* Ba5 Mg1 in #123, (110) surface, 6.1 Å film: PBEsol γ_surf 0.36 J m-2
* Np1 S2 in #129, (001) surface, 22.4 Å film: PBEsol γ_surf 0.61 J m-2
* Ba1 Bi1 In3 in #107, (100) surface, 7.3 Å film: PBEsol (remark: doubtful: the cells may differ in a second way, such as a distortion that only some of them made, so their differences needn't come from the stated change) γ_surf 0.45 J m-2
* Hf2 Sc1 Zr4 in #166, (0001) surface, 17.9 Å film: PET-OMAD-S (machine-learned potential) γ_surf 1.55 J m-2